Calculated properties

Task: estimate the MACE-MPA-0 (machine-learned potential) result for S1 Se2 Y2 (P-6m2, hexagonal).
Answer: formation enthalpy -1.71 eV/atom

Task: estimate the DFT (LDA) result for Cs3 O8 Ta1 (I-42m, tetragonal).
Answer: formation enthalpy -1.73 eV/atom

Q: What does DFT-PBE give for C2 Hf1 Ta1 (P4/mmm, tetragonal) (remark: doubtful: it includes the strain energy of another functional's geometry)?
A: The formation enthalpy is -0.87 eV/atom.

Task: estimate the DFT-PBEsol result for Cu1 Ga1 Mg2 S4 (I-42m, tetragonal).
Answer: formation enthalpy -0.99 eV/atom

Q: What does DFT (LDA) give for Mo1 Nb2 Re1 S8 (Pmm2, orthorhombic) (remark: doubtful: it includes the strain energy of another functional's geometry)?
A: The formation enthalpy is -1.02 eV/atom.

Task: estimate the revPBE+D3 result for Br3 Cl3 K1 Rb1 Se1 (R3m, rhombohedral) (remark: doubtful: it includes the strain energy of another functional's geometry).
Answer: formation enthalpy -1.32 eV/atom

Q: What does r2SCAN+rVV10 give for Mo1 Se4 Ta1 (Cm, monoclinic)?
A: The formation enthalpy is -0.83 eV/atom.

Task: estimate the DFT (r2SCAN) result for Nb2 O5 (Pmmn, orthorhombic).
Answer: formation enthalpy -2.88 eV/atom
Experimentally, Nb2 O5 (high-temperature form, P2/m) has a formation enthalpy of -454 kcal/mol (298 K).

Q: What does r2SCAN+rVV10 give for Al1 Cr1 Mn1 Sb1 (P2<sub>1</sub>, monoclinic) (remark: doubtful: it includes the strain energy of another functional's geometry)?
A: The formation enthalpy is 0.08 eV/atom.

Task: estimate the DFT (LDA) result for In2SeS (P-3m1).
Answer: formation enthalpy -0.57 eV/atom

Task: estimate the DFT-PBE result for Au2 Bi1 In1 Sb2 (R3m, rhombohedral).
Answer: formation enthalpy -0.05 eV/atom

Q: What does DFT (LDA) give for Pt1 S1 Te1 (P3m1, trigonal) (remark: doubtful: it includes the strain energy of another functional's geometry)?
A: The formation enthalpy is -0.44 eV/atom.

Task: estimate the SevenNet-0 (machine-learned potential) result for C4 Si3 Ta1 (P3m1, trigonal).
Answer: formation enthalpy -0.21 eV/atom

Q: What does DFT-PBEsol give for Pd1 Pt1 Si2 (Pmn2<sub>1</sub>, orthorhombic)?
A: The formation enthalpy is -0.69 eV/atom.

Q: What does PET-OMat-S (machine-learned potential) give for Pb3S2Se (I4/mmm)?
A: The formation enthalpy is -0.55 eV/atom.

Q: What does WC give for ordered Hf<sub>0.25</sub>Ti<sub>0.75</sub>O<sub>2</sub> (I-42m, tetragonal) (remark: doubtful: it includes the strain energy of another functional's geometry)?
A: The formation enthalpy is -3.13 eV/atom.